{"compound": "amorphous SiO2 with 4.1 OH per nm²", "system": "reaction O-H* + Si2Cl6 → O-SiCl3* + SiHCl3 (first ligand exchange; SiCl3 = trichlorosilyl), 1.45 nm² cell", "method": "transition-state theory on rev-vdW-DF2//r²SCAN+rVV10", "remark": "r2SCAN+rVV10 missed its lab check on barriers; a lower path may exist; one patch of a glass that a learned potential made", "log10(kf/s⁻¹) at 300 °C starting from the adsorbed pre-reaction complex": -1.3, "log10(kf/s⁻¹) at 400 °C starting from the adsorbed pre-reaction complex": 0.6}